Simulation summary

PW91 predicts that CeGa2Al2 in I4/mmm (remark: doubtful) has a N(E) within ~0.2 eV of E_F of 1.450 states/eV per atom and a spin polarisation near the Fermi level of 62.39 %.
MACE-MPA-0+D3(BJ) (machine-learned potential) predicts that GaIn3Se2S2 in R3m, no. 160 has a compression modulus of 30 GPa.
PET-OMat-S (machine-learned potential) predicts that ScLiC2 in P4/nmm has a cell volume per atom of 10.8 A^3/atom.
PET-MAD-S 1.6 (machine-learned potential) gives an isolated sheet of ZrHfSe4 (under an in-plane biaxial strain of +1%) a min. optical phonon freq. at Γ (imag. as negative) of 54.19 1/cm.
PBEsol gives AlGaAs2 in P-4m2 (+0.8% biaxial strain in the (001) plane) a cell volume per atom of 23.0 A^3/atom.
HSE06@PBE predicts that AlGaN2 in P3m1, no. 156 ((0001) biaxial strain, ε_∥ = +1%, ε_⊥ = 0) has a theoretical smallest valence-to-conduction band gap at the same k-point of 3.965 eV.
r2SCAN gives Ni7Pd in C2/m, no. 12 a theoretical electronic band gap of 0.00 eV.
PET-OMat-S (machine-learned potential) predicts that PbZnAc2 in Fm-3m, no. 225 has a cell volume per atom of 33.5 A^3/atom.
PBE gives Ta2LiNaO6 in R3, no. 146 a static dielectric constant ε_0 of 49.8.
LDA gives Sn5Cd3O8 in Imm2, no. 44 (remark: doubtful: the gap is so narrow that the bands may be inverted) an average electron effective mass of 1.58 m0.
PBE predicts that Co2Ge in Pnma (-2% biaxial strain in the (010) plane) has a N(E) within ~0.4 eV of E_F of 0.986 states/eV per atom, a spin polarisation near the Fermi level of -18.06 % and a maximum atom-resolved spin moment of 0.605 Bohr magnetons.
PBE predicts that CaGe2 in P6/mmm, no. 191 has a theoretical electronic band gap of 0.00 eV.